Computed values

harmonic transition-state theory on RPBE//rev-vdW-DF2 run on the reaction CH3CH2CH2CH3* → CH3CH2CH2CH2* + H* on Mo(110) (remark: the reactant is unbound in this method, so this means little) finished: base-10 logarithm of the forward reaction rate constant in s⁻¹ at 200 °C = 4.1, base-10 logarithm of the forward reaction rate constant in s⁻¹ at 300 °C = 5.5, base-10 logarithm of the forward reaction rate constant in s⁻¹ at 400 °C = 6.5
HSE06 (relaxed in HSE06) run on O-site N in amorphous In-Ga mixed oxide ([In]:[Ga] = 1:2), at an O site originally bonded to Ga at 1.84 Å, Ga at 1.88 Å, In at 2.17 Å (remark: a learned potential made the glass; not checked against measurements, and a related check on crystals missed; the RPA puts such levels lower in energy; one site in one model; includes a lasting rearrangement of the glass) finished: charge-state transition level (+/-) under the CBM = 0.84 eV
r2SCAN+rVV10 run on AsH3/anatase TiO2(101) adsorption system with a bare substrate, coverage 0.86 per nm², intact (remark: not checked against measurements) finished: Ead (negative values indicate attraction to the surface) = -0.57 eV
r2SCAN run on wurtzite Ga0.75Sc0.25N alloyed with Y at 4.17% of the cation sites, stress-free, one quasi-random Ga34Sc12Y2N48 cell, uniform polarization reversal through the layered hexagonal structure finished: spontaneous polarization Ps (half the switched charge along c) = 117.3 μC cm⁻²
RPBE//rev-vdW-DF2 run on the reaction hfac* + HI* → Hhfac* + I* on Ir(111), Hhfac: hexafluoroacetylacetone (enol), hfac: hexafluoroacetylacetonate (remark: not checked against measurements) finished: reaction energy with each species adsorbed separately = -1.71 eV
HSE06 ΔSCF run on SiO2 on Si(001) (model 4), mean line of the regular O atoms inside the amorphous SiO2 in a stack (remark: one small model of the interface) finished: O 1s binding energy relative to the Si valence band maximum, calibrated to one experimental peak = 532.27 eV
RPBE + a wind-force scattering model run on orthorhombic titanium monosilicide (Pnma), migration of a lattice Si atom into a neighboring V_Si site, 2.39 Å jump with fractional vector -0.09, 0.5, 0.29 (remark: the same calculation in r2SCAN missed its lab check; may be far off, as the crystal has few carriers; its sign is often wrong in transition metals) finished: wind effective charge–resistivity product K for current along the hop direction (negative if the atom is pushed with the electrons) = -70 μΩ·cm
r2SCAN+rVV10//PBE0-D3(BJ) run on gas-phase reaction Cu3Cl3 → 3 CuCl (remark: not checked against measurements) finished: ΔH_diss at 298 K = 606.3 kJ/mol
CCSD(T)//ωB97X-D3(BJ) run on gaseous AsHI, name: hydridoiodoarsenic (remark: not checked against measurements; probably a little low, as the bonds to iodine come out too short) finished: vertical electron affinity EA_v = 1.60 eV, VDE of the anion = 1.74 eV
DLPNO-CCSD(T)/CBS//B3LYP-D4 plus ωB97M-V/SMD solvation run on aqueous reaction between H2O and the [Al(OH)3(NH2)]⁻ anion yielding NH3 and [Al(OH)4]⁻, undissociated molecules at 1 mol/L in pure water, no explicit solvent (remark: checked against only a few measurements) finished: free energy of reaction ΔGr (T = 25 °C) = -74.1 kJ/mol
harmonic transition-state theory on optB88-vdW//rev-vdW-DF2 run on the reaction Mo(OH)Cl4* → MoOCl4* + H* on Mo/N-terminated β-Mo2N(001) (remark: the same calculation in rev-vdW-DF2 missed its lab check on barriers) finished: base-10 logarithm of the forward reaction rate constant in s⁻¹ at 200 °C = 2.5, base-10 logarithm of the forward reaction rate constant in s⁻¹ at 300 °C = 4.3, base-10 logarithm of the forward reaction rate constant in s⁻¹ at 400 °C = 5.7, log10 of the reverse rate coefficient in s⁻¹ per surface site at 300 °C, for unit coverages of the reacting species = -0.7
r2SCAN run on Mo(110)/amorphous Al2O3/Mo(110) with an excess of 6.2 O atoms nm⁻², O atom (bonded to 2 Al at 1.69 to 1.72 Å with an angle of 141°; 2.5 Å from the defect's centre; 2.6 Å into the amorphous Al2O3 from the electrode's outer plane) at a Mo vacancy (0.3 Å outside the electrode's outer plane) in a stack (remark: one small model of the interface; the stack has a lower, rebuilt form) finished: q_Bader(O) in the ground state = -1.68 e, electron accumulation on the atom upon its core ionization, counted over bands within approx. 1 eV of the Fermi level = 0.00